{"compound": "orthorhombic PtZn₂Al", "space_group": "Pmmn", "method": "r2SCAN", "mean Bader charge on platinum atoms [e]": -2.13, "mean Bader charge on zinc atoms [e]": 0.18, "mean Bader charge on aluminum atoms [e]": 1.76}
{"compound": "orthorhombic BaSmCuS₃", "space_group": "Cmcm", "method": "r2SCAN", "mean Bader charge on barium atoms [e]": 1.50, "mean Bader charge on samarium atoms [e]": 1.92, "mean Bader charge on copper atoms [e]": 0.40, "mean Bader charge on sulfur atoms [e]": -1.27}
{"compound": "AgInS2", "space_group": "R-3m", "method": "r2SCAN", "mean Bader charge on silver atoms [e]": 0.36, "mean Bader charge on indium atoms [e]": 1.46, "mean Bader charge on sulfur atoms [e]": -0.91}
{"compound": "monoclinic K₃InBr₆", "space_group": "P2₁/c", "method": "r2SCAN+rVV10", "mean Bader charge on potassium atoms [e]": 0.85, "mean Bader charge on indium atoms [e]": 1.56, "mean Bader charge on bromine atoms [e]": -0.68}
{"compound": "Au2Sn2Sb", "space_group": "Cc", "method": "r2SCAN+rVV10", "mean Bader charge on gold atoms [e]": -0.80, "mean Bader charge on tin atoms [e]": 0.63, "mean Bader charge on antimony atoms [e]": 0.34}
{"compound": "orthorhombic Y₁₂Cu₅Al", "space_group": "Immm", "method": "r2SCAN", "mean Bader charge on yttrium atoms [e]": 1.06, "mean Bader charge on copper atoms [e]": -2.03, "mean Bader charge on aluminum atoms [e]": -2.58}
{"compound": "tetragonal ordered BaZn₂Sn₀.₅Ge₁.₅", "space_group": "P4̄m2", "method": "r2SCAN", "mean Bader charge on barium atoms [e]": 1.24, "mean Bader charge on zinc atoms [e]": 0.06, "mean Bader charge on tin atoms [e]": -0.32, "mean Bader charge on germanium atoms [e]": -0.79}
{"compound": "HfFeIrAl", "space_group": "F-43m", "method": "r2SCAN", "mean Bader charge on hafnium atoms [e]": 1.65, "mean Bader charge on iron atoms [e]": -0.63, "mean Bader charge on iridium atoms [e]": -2.89, "mean Bader charge on aluminum atoms [e]": 1.87}
{"compound": "Fe5W(PO4)6", "space_group": "P1", "method": "r2SCAN+U", "mean Bader charge on iron atoms [e]": 1.88, "mean Bader charge on tungsten atoms [e]": 3.00, "mean Bader charge on phosphorus atoms [e]": 3.90, "mean Bader charge on oxygen atoms [e]": -1.49}
{"compound": "LaMgSb3", "space_group": "Pbcm", "method": "r2SCAN+rVV10", "mean Bader charge on lanthanum atoms [e]": 1.51, "mean Bader charge on magnesium atoms [e]": 1.57, "mean Bader charge on antimony atoms [e]": -1.03}
{"compound": "Mn2Fe", "space_group": "Cm", "method": "r2SCAN", "mean Bader charge on manganese atoms [e]": 0.12, "mean Bader charge on iron atoms [e]": -0.24}
{"compound": "orthorhombic V₂CuGa", "space_group": "Pmmm", "method": "r2SCAN", "mean Bader charge on vanadium atoms [e]": 0.66, "mean Bader charge on copper atoms [e]": -0.72, "mean Bader charge on gallium atoms [e]": -0.60}